Crystal & Space group & System & Method & Remark & Isotropic ⁹¹Zr HFCC [MHz] \\
\hline
monoclinic ZrO2 & P21/c & Cl on O's site next to Hf on Zr's site, charge 0, spin 1/2, on the O site with 3 Zr at a mean 2.09 Å, about C1 symmetry, nucleus: Zr with 6 O at 2.10 to 2.27 Å and 1 Cl at 2.44 Å, with the most spin & PBEsol on HSE06 geometries & hardly checked against measurements for such a metal; much of the isotropic part may be the PAW potential's error; the isotropic part is numerically unsure by about 3 MHz; the orbital term is left out, and may be large; the isotropic part lacks core polarization & 35.7 \\